{"formula": "SiSe2", "sg": "I-42d", "xc": "r2SCAN with the gap of HSE06, with independent particles", "193 nm k value of the film": 0.99, "Re(ñ) of the film at 193 nm": 1.98}
{"formula": "YAuO₂", "sg": "R3̄m, no. 166", "xc": "DD-r2SCANH with spin-orbit coupling", "difference between the lowest direct and fundamental band gaps (E_dir − E_g) in DD-r2SCANH [eV]": 0.00}
{"formula": "Ti4C3O", "sg": "R-3m", "xc": "DFT (r2SCAN)", "r2SCAN resistivity of a square wire of width 8 nm at 300 K [μΩ·cm]": 45.7}
{"formula": "AgIn", "sg": "Pm-3m", "case": "(221) surface", "xc": "r2SCAN+rVV10", "remark": "perhaps lowered by a distortion", "specific surface energy [J/m2]": 0.5}